Calculated properties

crystal  symmetry  system  functional  result
MoRu3Si2  P4/mmm  -  PET-OMAD-S (machine-learned potential)  softest optical mode frequency at q = 0 (negative if unstable) 91.31 cm^-1
Mg4RhPd  P4/mmm  -  r2SCAN  softest optical mode frequency at q = 0 (negative if unstable) 63.99 cm^-1
ordered InP0.2As0.8  I-4m2  biaxially strained by +2.4% in the (001) plane, cell otherwise fixed  PBEsol  softest optical mode frequency at q = 0 (negative if unstable) 43.71 cm^-1
ordered BaS0.2Se0.8  Immm  uniaxially strained by +2.4% along [010]  PBEsol  softest optical mode frequency at q = 0 (negative if unstable) 47.29 cm^-1; direction-averaged optical dielectric constant 5.345; polarization-averaged long-wavelength refractive index 2.312